Compound, System, Method, Remark, Result
amorphous SiO2 surface with 4.1 OH groups per nm², "band of the antisymmetric C-H stretch of CH3 bonded to N (the higher in wavenumber of 2 such; one mode per cell) at the reacting site after the step O-H* + (O)2Hf(NEtMe)2* → (O)3Hf(NEtMe)* + HNEtMe (earlier: Hf(NEtMe)4 binds at O-H and loses NEtMe as HNEtMe, then the grafted group loses NEtMe as HNEtMe to another O-H), supercell cross-section 1.5 nm²", rev-vdW-DF2, "such values missed their lab check in r2SCAN+rVV10; one small patch, and a learned potential made the glass; the product may have lower forms", harm. freq. 3012 cm^-1
a-InZnO (In:Zn = 1:2), "O atom (neighbours Zn at 1.93 Å (which has 4 O), Zn at 1.96 Å (4 O), In at 2.16 Å (6 O), Zn at 2.28 Å (5 O); 3.98 Å from the defect) at an O vacancy (charge 0; the missing O was bonded to 1 In and 3 Zn; nearest metals Zn at 1.5 Å, Zn at 1.7 Å, Zn at 1.8 Å, In at 2.8 Å and In at 2.9 Å)", LAK with a full core hole on r²SCAN geometries, such values missed their lab check; a learned potential made the glass, E_onset(with defect) − E_onset(without defect) for the same atom's O K-edge absorption -0.20 eV; shift in the center of gravity of the O K-edge absorption relative to the same atom without the defect 0.16 eV
Si DB with Si_2O backbonding near the HfO2/Si(001) interface, "0.4 Å into the Si from interface 1, the upper (001) face of Si against HfO2, total charge 0, reaction: Si• + NH3 → Si-NH2 + H", RPBE, "one path at one site in one model; the bonds that change differ from those named; the released atom ends up bonded, not free; the products have a lower arrangement; not checked against measurements", energy of the transition state relative to the final state 0.35 eV
reactant complex of the gas-phase oxidative addition Rh(hfac)(CO) + HI → RhH(hfac)I(CO), singlet; hfac: hexafluoroacetylacetonate, PW6B95-D3(BJ)//ωB97X-D3(BJ), not checked against measurements, enthalpy relative to the separated reactants at 298 K -100.8 kJ mol⁻¹